At the SevenNet-l3i5 (machine-learned potential) level, CaCdO<sub>3</sub>Zn (space group P3m1, #156) shows a V/N of 16 A^3/atom.